At the B2GP-PLYP-D3(BJ)//ωB97X-D3(BJ) level, the gas-phase dissociation SiMe2(iBu) → SiMe(iBu) + CH3 (remark: not checked against measurements) shows a bond strength (BDE, 0 K) of 2.67 eV.
According to ωB97M-V//ωB97X-D3(BJ), the Cu + O2CH dissociation channel of the isolated Cu(O2CH) molecule (remark: not checked against measurements) has a bond strength (BDE, 0 K) of 3.69 eV.
At the CCSD(T)//ωB97X-D3(BJ) level, the gas-phase dissociation SnMe3(vinyl) → SnMe3 + C2H3 (remark: not checked against measurements) shows a bond strength (BDE, 0 K) of 3.37 eV.
At the ωB97M-V//ωB97X-D3(BJ) level, cleavage of the ZrS–S bond in gas-phase ZrS2 (remark: not checked against measurements; a ground state's spin is unsure; spin-contaminated) shows a bond strength (BDE, 0 K) of 5.02 eV.
According to CCSD(T)//ωB97X-D3(BJ), cleavage of the Nb(NH2)3–O bond in gas-phase NbO(NH2)3 (remark: not checked against measurements; some of this molecule's thresholds have a large triples correction; a structure keeps a stray imaginary mode) has a bond strength (BDE, 0 K) of 8.08 eV.
At the r²SCAN-D4//ωB97X-D3(BJ) level, the reaction CH2=NH(g) → HCNH(g) + H(g) (parent molecule: methanimine) (remark: not checked against measurements) shows a bond strength (BDE, 0 K) of 3.87 eV.
According to ωB97M-V//ωB97X-D3(BJ), the removal of SH from gaseous Si(SH)4 to leave Si(SH)3 (remark: not checked against measurements) has a bond strength (BDE, 0 K) of 3.74 eV.
At the B2GP-PLYP-D3(BJ)//ωB97X-D3(BJ) level, the gas-phase dissociation SiMe(OMe)3 → Si(OMe)3 + CH3 (remark: not checked against measurements) shows a bond strength (BDE, 0 K) of 4.05 eV.
At the B2GP-PLYP-D3(BJ)//ωB97X-D3(BJ) level, the gas-phase dissociation tBu-amd → CH3C(N)NC(CH3)3 + tBu (parent molecule: the neutral radical of the N,N'-di-tert-butylacetamidinato ligand) (remark: not checked against measurements) shows a bond strength (BDE, 0 K) of 2.78 eV.
At the ωB97M-V//ωB97X-D3(BJ) level, the gas-phase dissociation MoO2Cl(NEt2) → MoOCl(NEt2) + O (remark: not checked against measurements; a ground state's spin is unsure) shows a bond strength (BDE, 0 K) of 6.27 eV.
According to PBE0-D3(BJ)//ωB97X-D3(BJ), cleavage of the SiF2(NCO)–F bond in gas-phase SiF3(NCO) (remark: not checked against measurements) has a bond strength (BDE, 0 K) of 6.73 eV.
According to PBE0-D3(BJ)//ωB97X-D3(BJ), the removal of SH from gaseous Ta(SH)3 to leave Ta(SH)2 (remark: not checked against measurements; a ground state's spin is unsure; the neutral has a lower form) has a bond strength (BDE, 0 K) of 3.88 eV.
According to ωB97M-V//ωB97X-D3(BJ), the gas-phase dissociation CH2Ph → C7H6 (SMILES [CH]c1ccccc1) + H (parent molecule: benzyl radical) (remark: not checked against measurements; a ground state's spin is unsure) has a bond strength (BDE, 0 K) of 4.72 eV.
According to B2GP-PLYP-D3(BJ)//ωB97X-D3(BJ), cleavage of the TaO2–F bond in gas-phase TaO2F (remark: not checked against measurements) has a bond strength (BDE, 0 K) of 5.92 eV.
According to PBE0-D3(BJ)//ωB97X-D3(BJ), the gas-phase dissociation PCl2(NEt2) → PCl(NEt2) + Cl (remark: not checked against measurements) has a bond strength (BDE, 0 K) of 3.48 eV.
According to PBE0-D3(BJ)//ωB97X-D3(BJ), the gas-phase dissociation SnCl4(PH3) → SnCl3(PH3) + Cl (remark: not checked against measurements) has a bond strength (BDE, 0 K) of 3.36 eV.